Simulation summary

1. gas-phase dissociative ionization e⁻ + EtCp → C7H8⁺ (SMILES CCC1=CC=C[C]1) + H + 2 e⁻, parent molecule: ethylcyclopentadienyl radical: B2GP-PLYP-D3(BJ)//ωB97X-D3(BJ) (remark: not checked against measurements; a ground state's spin is unsure) thermodynamic energy threshold E_thr at 0 K 12.76 eV
2. the gas-phase ion-pair formation e⁻ + BH(NH3) → BH⁻ + NH3⁺ + e⁻: B2GP-PLYP-D3(BJ)//ωB97X-D3(BJ) (remark: not checked against measurements; a ground state's spin is unsure) thermodynamic energy threshold E_thr at 0 K 10.56 eV
3. dissociative attachment process e + MoH6 → H + MoH5⁻ in the gas phase: B2GP-PLYP-D3(BJ)//ωB97X-D3(BJ) (remark: not checked against measurements) thermodynamic energy threshold E_thr at 0 K 1.09 eV
4. electron-impact polar dissociation of ZrCl gas to Cl⁻ + Zr⁺: PBE0-D3(BJ)//ωB97X-D3(BJ) (remark: not checked against measurements; a ground state's spin is unsure; an atom's spin-orbit lowering may be too small) thermodynamic energy threshold E_thr at 0 K 7.81 eV